DFT results

Compound & System & Functional & Remark & Energy of the transition state less that on the clean surface, both relative to the gas [eV] \\
\hline
transfer of one hydrogen atom from (CH3)2NNH2* to the surface, leaving CH3N(CH2)NH2*, on Ru(0001) initially covered with 1.9 EtCp groups/nm² & supercell area of 1.59 nm² & r2SCAN+rVV10//rev-vdW-DF2 & the same calculation in rev-vdW-DF2 missed its lab check on clean surfaces' barriers; the clean surface's cell may differ in width & 0.93 \\